Simulation summary

| compound | system | theory | remark | smallest of the three pseudocubic lattice parameters [Å] | middle pseudocubic lattice parameter [Å] | max(apc, bpc, cpc) [Å] |
|---|---|---|---|---|---|---|
| nonpolar orthorhombic Pbcn polymorph of HfO₂ at an Si cation fraction of 6.25% | in-plane lattice fixed to the polar phase's (111) plane at +1% biaxial strain, most stable orientation of this phase, one Hf₃₀Si₂O₆₄ special quasirandom structure | PBEsol | not checked against measurements | 4.942 | 5.111 | 5.495 |
| ZrO₂:Ba (3.12 cat%) in the monoclinic P21/c phase with compensating V_O on 1.56% of sites | fully relaxed Zr₃₁BaO₆₃ supercell, one special quasi-random structure | PBEsol | not checked against measurements | 5.128 | 5.238 | 5.300 |
| Mg:ZrO₂ in the antipolar Pbca phase, 3.12 cation% Mg, with compensating V_O on 1.56% of O sites | in-plane lattice fixed to the polar phase's (111) plane at -3% biaxial strain, most stable orientation of this phase, one Zr₃₁MgO₆₃ special quasirandom structure | PBEsol | not checked against measurements | 4.980 | 5.036 | 5.184 |
| defective monoclinic HfO₂ (P21/c) containing non-charge-compensated O vacancies, 1.56% of O sites | in its most stable orientation for a coherent match to the (001) plane of the polar polymorph under -2% biaxial strain, Hf₃₂O₆₃ supercell | LDA | not checked against measurements | 4.877 | 5.078 | 5.281 |
| HfO₂:Be (3.12 cat%) in the monoclinic P21/c phase with compensating V_O on 1.56% of sites | in-plane lattice fixed to the polar phase's (111) plane at 0% biaxial strain, most stable orientation of this phase, one Hf₃₁BeO₆₃ special quasirandom structure | r2SCAN+rVV10 | not checked against measurements; the monoclinic phase is strongly distorted | 5.051 | 5.148 | 5.373 |
| (La, V) co-doped monoclinic ZrO₂ (P21/c) with 6.25% La and 6.25% V on the cation sites | fully relaxed Zr₂₈La₂V₂O₆₄ supercell, one special quasi-random structure | LDA | not checked against measurements | 5.101 | 5.174 | 5.311 |
| monoclinic (P21/c) HfO2 with N on 3.12% of the anion sites and compensating vacancies on 1.56% of the O sites | clamped to the polar phase's (111) plane at +2% biaxial strain, in its own lowest orientation, Hf32O61N2 cell | r²SCAN | not checked against measurements | 4.955 | 5.128 | 5.307 |
| Ce-doped antipolar orthorhombic Pbca ZrO₂ with 6.25% of the cation sites occupied by Ce | in-plane lattice fixed to the polar phase's (111) plane at +3% biaxial strain, most stable orientation of this phase, one Zr₃₀Ce₂O₆₄ special quasirandom structure | r2SCAN+rVV10 | not checked against measurements | 5.140 | 5.163 | 5.339 |